DFT results

Crystal & Space group & System & Method & Result \\
\hline
GeSi3 & P3m1 & +3% biaxial strain in the (0001) plane & DFT (PBEsol) & theoretical smallest direct gap 0.203 eV \\
CaO4Zn3 & Amm2 & - & r2SCAN meta-GGA & longest distance from O to its first shell of neighbours 2.258 Å \\
GeOP2Si & P2_1 & (010) biaxial strain, ε = +1% & DFT (PBEsol) & volume 18.9 Å³/atom \\
SnSi3Ge4 & P3m1 & - & DFT (PBE) & energy of formation 0.07 eV/atom \\